First-principles data

| Compound | Case | Method | Remark | s-orbital spin population in the atom's PAW sphere [electrons] | p component of the local spin magnetization in the PAW sphere [electrons] |
|---|---|---|---|---|---|
| amorphous InGaZnO4 cooled from the melt at 3 K/ps | O atom (neighbours Ga at 1.88 Å (which has 4 O), Ga at 1.89 Å (4 O), In at 2.17 Å (5 O); H at 2.22 Å; 2.22 Å from the defect) at interstitial H (charge 0; as H on metal; nearest metals Zn at 1.8 Å, Ga at 2.1 Å, Ga at 2.4 Å, Ga at 2.6 Å and Ga at 3.3 Å) | HSE06 on r²SCAN geometries | a learned potential made the glass; the structure isn't a minimum in HSE06; this form is never the stable one in HSE06 | 0.005 | 0.069 |